Calculated properties

| compound | symmetry | case | functional | result | expt. |
|---|---|---|---|---|---|
| LiGe3N4 | Aea2, No. 41 | - | r2SCAN+rVV10 | B0 132 GPa | - |
| Y5SbTe4 | I4/mmm, No. 139 | - | DFT-r2SCAN | magnetic moment 0.0 μ_B/atom | - |
| TlGa3Al4I16 | P2 | - | DFT-r2SCAN | average volume per atom 42 Å³/atom | - |
| Ca2Cu2OI5 | C2/m | element: O | BSE on r2SCAN | BSE depth of the lowest-energy O K-edge XAS peak below the CBM 4.1 eV; linear dichroism in O K-edge XAS 15.11 Mb | - |
| Ti3C2Se | P-3m1, No. 164 | - | DFT-PBEsol | ΔEf -1.0 eV per atom | - |
| Pt2Se3 | R-3m, No. 166 | - | the Boltzmann equation for a metal (r2SCAN, scaled by Ziman's formula, with PBEsol's spin-orbit correction) | r2SCAN Ziman electron-phonon resistivity at 77 K, SOC-corrected where applicable 11.14 μΩ cm | - |
| Al2O3 | Pnnm | - | DFT-HSE06 | computed energy band gap 6.1 eV | Al2O3 (phase not stated): band gap = 8.7 eV |
| Al2HfO5 | Cmcm, No. 63 | temperature: 300, carriers: holes, doping: 19 | AMSET in r2SCAN with spin-orbit coupling | AMSET-calculated hole mobility μh at room temperature 12 cm² V⁻¹ s⁻¹; Seebeck coefficient calculated with AMSET at room temperature and a hole concentration of 10¹⁹ cm⁻³ 304 uV/K; AMSET-calculated p-type power factor maximized over carrier concentration at room temperature 7.2 μW/(cm K²) | - |